According to r²SCAN, hafnium copper hydride (Hf2CuH3) (P4/nmm) has a crystal density of 11.49 g/cc, an E_compound − E_competing phases of 23 meV/atom, a crystal binding energy relative to isolated atoms of 4.36 eV/atom and a D(E_F) of 0.28 per eV per atom.
At the DD-r2SCANH with spin-orbit coupling level, strontium gallium selenide (Sr3Ga2Se6) (C2/c) shows a calculated E_gap of 3.61 eV.
According to the Wannier-Mott model (on r2SCAN's masses and permittivity), GaCuGeSiAs4 (I-4) has a Wannier-Mott exciton radius of 233.6 angstrom and an exciton binding energy in the hydrogenic Wannier model of 0.002 eV.
According to Boltzmann equation in PET-MAD (on a structure that the potential relaxed and DFT didn't), hafnium sulfide (HfS3) (P2_1/m) (temperature: 300) has a phonon mean free path at 50% cumulative lattice thermal conductivity at 300 K (BTE, machine-learning potential) of 90.8 nm.